compound  symmetry  case  method  result
tetragonal WSiC2  I-42d, No. 122  -  GGA-PBE  electronic DOS in a window of about ±0.2 eV centered on the Fermi energy 0.630 states/eV per atom
tetragonal InCd2SbO2  I4/mmm, No. 139  under 2.5 GPa pressure  WC  electronic DOS in a window of about ±0.2 eV centered on the Fermi energy 0.130 states/eV per atom
tetragonal CrTiN2  P4/mmm, No. 123  +1.2% (110) biaxial strain  r²SCAN+rVV10  electronic DOS in a window of about ±0.2 eV centered on the Fermi energy 0.297 states/eV per atom; average vF 6.129 10⁵ m/s; spin polarization near the Fermi level -20.12 %; largest atomic spin magnetic moment 2.609 μB
orthorhombic SnTiSe4  Cmmm, No. 65  -  LDA  electronic DOS in a window of about ±0.2 eV centered on the Fermi energy 0.365 states/eV per atom